Simulation summary

At the r²SCAN level, O replacing As (O_As) in zincblende aluminum arsenide (charge -1, Cs symmetry, local vibrational mode: the 4th highest of 8, in a phonon gap) (remark: its lab check passed, but had no case like this) shows a harmonic vibrational frequency of 270 cm⁻¹ and an ω_harm (¹⁶O→¹⁸O at defect O) of 267 cm⁻¹. According to PBEsol on r²SCAN geometries, an extra Ni atom in amorphous LaAlO3 (charge 0, mean over cells' lowest sites) (remark: not checked against measurements; a learned potential made the glass) has a solution energy with bulk nickel as the reference state of 1.53 eV and a solution energy relative to a free nickel atom of -3.93 eV. According to r²SCAN+rVV10, a surface F atom (bonded to Si, and to Al of the adsorbate; 0.1 Å above the adsorbate-free surface's top heavy atom) beside reacted AlEt3 (split into C4H10AlF (with F from the slab, on F) and C2H5 (on Si)) on β-Si3N4(0001):F,NH (6.0 and 6.0 nm⁻²) (surface coverage 0.67 nm⁻²) (remark: other products may be lower) has a bonded F–Si distance of 1.66 Å and a F(surface)-Al(adsorbate) bond distance of 2.05 Å. According to HSE06 on r²SCAN geometries, a Ga atom (bonded to 4 O; 3.88 Å from the defect) at an O vacancy with one H 4.1 Å away (charge +1; as H on metal; the missing O was bonded to 2 Ga and 1 Zn; the metals nearest to the vacant site are Zn at 2.0 Å, Ga at 2.5 Å, Ga at 3.3 Å, In at 3.6 Å and In at 3.7 Å) in low-density non-crystalline InGaZnO4 (mass density 4.75 g/cm³) (remark: such values missed their lab check; a learned potential made the glass; includes a lasting rearrangement of the glass; the sign means little, as η is near 1) has a ⁷¹Ga quadrupole coupling constant (C_Q) of 22.1 MHz. At the HSE06 on r²SCAN+rVV10 geometries level, Pca2₁ Hf0.5Zr0.5O2 (uniform switching with polar-spacer interchange, (101) film, ε_biax = -1%, one quasirandom Hf16Zr16O64 cell) (remark: not checked against measurements; may be too low, as this method's own top may lie elsewhere) shows a barrier height for polarization switching of 32.4 meV per formula unit. According to ωB97M-V/C-PCM//B3LYP-D4, Si-O bond rupture in the Si(C6H5)(OH)2-OSiH3 model cluster by acid hydrolysis with H3O⁺(aq), representing a low-k film or a silane monolayer (microsolvated by 3 extra waters, 1 mol/L etchant, associative route) (remark: this method missed its lab check; probably too high, as the hydronium must stay beside the bond) has a Gibbs free energy barrier at 25 °C (largest rise from the reactants or any preceding minimum) of 82.3 kJ mol⁻¹ and a per-bond log10 TST rate (rate in s⁻¹) for 1 M etchant at T = 25 °C of -1.6. According to harmonic transition-state theory on rev-vdW-DF2, the reaction Ni(tmeda)Cl2* + AlI3* → Ni(tmeda)Cl* + AlClI3* on Al-terminated NiAl(100) (tmeda: tetramethylethylenediamine) (remark: this method missed its lab check on barriers; the barrier may be far too high, as the path may not begin at the reactant's lowest pose; only an estimate, as no saddle converged; further bonds break past the saddle) has a common logarithm of the rate constant of the forward reaction in s⁻¹ per site, at 200 °C and unit coverages of 8.1, a common logarithm of the rate constant of the forward reaction in s⁻¹ per site, at 300 °C and unit coverages of 9.0 and a common logarithm of the rate constant of the forward reaction in s⁻¹ per site, at 400 °C and unit coverages of 9.7. At the r²SCAN level, an In atom (with a share of the trapped electrons; neighbours O at 2.05, 2.13, 2.18 and 2.19 Å; nearest metal Zn at 2.84 Å; 6.68 Å from the defect) at interstitial H (charge -1; as a hydroxyl; nearest metals Zn at 2.5 Å, Zn at 2.5 Å, Zn at 2.5 Å, Zn at 2.8 Å and Ga at 3.2 Å) in amorphous mixed oxide of indium, gallium and zinc in the atomic proportions 1:1:4 (remark: a learned potential made the glass; it may ionize in a larger cell; metals trap two of the electrons, and in HSE06 such forms are almost never as stable as charge +1) shows a gain ΔNs in sphere-integrated s-state occupation, referenced to the same atom in the defect-free system of 0.07. At the HISS level, Sn on Ga's site next to a vacancy of O in β-Ga2O3 in C2/m (on the Ga site with 6 O neighbours at a mean 2.00 Å and the O site with 4 Ga neighbours at a mean 2.01 Å, net spin 1 μB at charge +2 and 0 μB at charge +1, in a metastable form at charge +2 and +1) (remark: one charge is never the lowest (negative U); the pair isn't bound at some charges; such values missed their lab check) shows a lattice relaxation energy in charge state +2, starting from the relaxed structure of charge state +1 of 1.47 eV, a Huang–Rhys factor in charge state +2, starting from the geometry of charge state +1 of 52, an effective phonon energy ħΩ in charge state +2, along the +2/+1 configuration coordinate of 24 meV, a lattice relaxation energy in charge state +1, starting from the relaxed structure of charge state +2 of 1.33 eV, a Huang–Rhys factor in charge state +1, starting from the geometry of charge state +2 of 49 and an effective phonon energy ħΩ in charge state +1, along the +2/+1 configuration coordinate of 23 meV. At the ωB97M-V//ωB97X-D3(BJ) level, the gas-phase ligand metathesis Pt(acac)2 + BCl3 → Pt(acac)Cl + BCl2OC(CH3)(CHC(CH3)(O)) (acac: acetylacetonate) shows an Eckart κ(T) for the highest transition state at T = 100 °C of 1, an Eckart κ(T) for the highest transition state at T = 200 °C of 1, an Eckart κ(T) for the highest transition state at T = 300 °C of 1 and an Eckart κ(T) for the highest transition state at T = 400 °C of 1. At the RPBE//rev-vdW-DF2 level, the elementary step H2O2_ad → 2 OH_ad on Ir(111) with an O precoverage of 9.7 × 10¹⁴ atoms/cm² (A = 1.03 nm²) (remark: a structure isn't fully relaxed; the layer rearranges into a higher form than its reference, and a lower one may exist; the search may have missed a lower arrangement of the layer) shows a ΔΔE_TS (covered − clean, each vs. gas phase) of 0.51 eV. According to harmonic transition-state theory on optB88-vdW//rev-vdW-DF2, the reaction Ta(CH3O)4* → Ta(CH3O)3* + CH3O* on Al-terminated Al3Ta(110) precovered with 10.8 O per nm² (1.4 nm² cell) (remark: the same calculation in rev-vdW-DF2 missed its lab check on clean surfaces' barriers; the surface itself rearranges; the layer rearranges into a lower form than its reference; the layer has a lower arrangement that the search missed; the barrier may be too high, as the path starts above the reactants' lowest state; the saddle has no imaginary mode on a rigid slab; counts from the reactant's rearranged layer; the barrier may be too low, as DFT didn't follow the whole path) has a log10(kf/s⁻¹) at 200 °C of 0.8, a log10(kf/s⁻¹) at 300 °C of 3.0 and a log10(kf/s⁻¹) at 400 °C of 4.6.